Computed values

r2SCAN run on amorphous Mo52Ta26Si22 (remark: a learned potential made the glass; not converged) finished: Seebeck coefficient S at room temperature = 0.4 μV/K
r2SCAN run on amorphous Mo0.31W0.19Ti0.1B0.4 (remark: a learned potential made the glass; not converged) finished: Seebeck coefficient S at room temperature = 1.3 μV/K
r2SCAN run on Mo0.72Ti0.16Nb0.12 glass (remark: a learned potential made the glass; some cells are partly ordered; not converged) finished: Seebeck coefficient S at room temperature = 2.4 μV/K
r2SCAN run on Ni0.63Ti0.21P0.16 glass (remark: a learned potential made the glass; not converged) finished: Seebeck coefficient S at room temperature = 3.8 μV/K
r2SCAN run on amorphous Ta–N (75 at.% Ta and 25 at.% N) (remark: a learned potential made the glass; some cells are partly ordered; not converged) finished: Seebeck coefficient S at room temperature = 4.9 μV/K
r2SCAN run on W0.55Ta0.05B0.4 glass (remark: a learned potential made the glass; not converged) finished: Seebeck coefficient S at room temperature = -5.4 μV/K
r2SCAN run on amorphous Ta39Ti29B24Nb8 (remark: a learned potential made the glass; not converged) finished: Seebeck coefficient S at room temperature = 1.2 μV/K
r2SCAN run on Ti0.37Zr0.27Si0.16B0.2 glass (remark: a learned potential made the glass; not converged) finished: Seebeck coefficient S at room temperature = 1.8 μV/K
r2SCAN run on amorphous W63Mo37 (remark: a learned potential made the glass; some cells are partly ordered; not converged) finished: Seebeck coefficient S at room temperature = 5.1 μV/K
r2SCAN run on Mo0.61Ti0.26Al0.13 glass (remark: a learned potential made the glass; some cells are partly ordered; not converged) finished: Seebeck coefficient S at room temperature = 2.6 μV/K
r2SCAN run on Ni0.5W0.22B0.28 glass (remark: a learned potential made the glass; not converged) finished: Seebeck coefficient S at room temperature = 1.5 μV/K
r2SCAN run on Zr0.53Nb0.22B0.25 glass (remark: a learned potential made the glass; not converged) finished: Seebeck coefficient S at room temperature = 2.6 μV/K
r2SCAN run on Ni0.57Zn0.43 glass (remark: a learned potential made the glass; some cells are partly ordered; not converged) finished: Seebeck coefficient S at room temperature = -11.1 μV/K
r2SCAN run on W0.68Y0.2Al0.12 glass (remark: a learned potential made the glass; the alloy has partly unmixed; not converged) finished: Seebeck coefficient S at room temperature = 1.9 μV/K
r2SCAN run on Ni–Pd glass (50 at.% Ni and 50 at.% Pd) (remark: a learned potential made the glass; some cells are partly ordered; not converged) finished: Seebeck coefficient S at room temperature = 3.4 μV/K
r2SCAN run on amorphous Ni70W30 (remark: a learned potential made the glass; some cells are partly ordered; not converged) finished: Seebeck coefficient S at room temperature = 3.0 μV/K
r2SCAN run on W–Zr glass (50 at.% W and 50 at.% Zr) (remark: a learned potential made the glass; not converged) finished: Seebeck coefficient S at room temperature = 1.9 μV/K
r2SCAN run on Ni0.61Ta0.06Si0.33 glass (remark: a learned potential made the glass; some cells are partly ordered; not converged) finished: Seebeck coefficient S at room temperature = 3.0 μV/K
r2SCAN run on Al–La glass (90 at.% Al and 10 at.% La) (remark: a learned potential made the glass; not converged) finished: Seebeck coefficient S at room temperature = 0.5 μV/K
r2SCAN run on W0.51Y0.2Pd0.17Al0.12 glass (remark: a learned potential made the glass; the alloy has partly unmixed; not converged) finished: Seebeck coefficient S at room temperature = 1.9 μV/K
r2SCAN run on amorphous Ta71Ni18Ti11 (remark: a learned potential made the glass; not converged) finished: Seebeck coefficient S at room temperature = 3.5 μV/K
r2SCAN run on Zr0.29Y0.27Cu0.22Ti0.22 glass (remark: a learned potential made the glass; not converged) finished: Seebeck coefficient S at room temperature = 2.5 μV/K
r2SCAN run on amorphous Zr50N35Ta10Si5 (remark: a learned potential made the glass; not converged) finished: Seebeck coefficient S at room temperature = 3.4 μV/K
r2SCAN run on amorphous Ta0.65N0.35 (remark: a learned potential made the glass; some cells are partly ordered; not converged) finished: Seebeck coefficient S at room temperature = -4.4 μV/K
r2SCAN run on amorphous Cr50Al25C25 (remark: a learned potential made the glass; not converged) finished: Seebeck coefficient S at room temperature = -0.2 μV/K
r2SCAN run on amorphous Nb25Ni25Ti25Zr25 (remark: a learned potential made the glass; not converged) finished: Seebeck coefficient S at room temperature = 1.9 μV/K
r2SCAN run on Zr0.5Ti0.31Al0.19 glass (remark: a learned potential made the glass; not converged) finished: Seebeck coefficient S at room temperature = 1.4 μV/K
r2SCAN run on Ti0.56Ta0.18Zr0.12Si0.14 glass (remark: a learned potential made the glass; some cells are partly ordered; not converged) finished: Seebeck coefficient S at room temperature = 2.4 μV/K
r2SCAN run on amorphous Mo70B30 (remark: a learned potential made the glass; not converged) finished: Seebeck coefficient S at room temperature = -3.1 μV/K
r2SCAN run on amorphous Zr39Cu33Ti28 (remark: a learned potential made the glass; some cells are partly ordered; not converged) finished: Seebeck coefficient S at room temperature = 1.7 μV/K
r2SCAN run on W0.53Y0.47 glass (remark: a learned potential made the glass; the alloy has partly unmixed; not converged) finished: Seebeck coefficient S at room temperature = 2.5 μV/K
r2SCAN run on W0.45Al0.25Hf0.15Si0.15 glass (remark: a learned potential made the glass; some cells are partly ordered; not converged) finished: Seebeck coefficient S at room temperature = -2.2 μV/K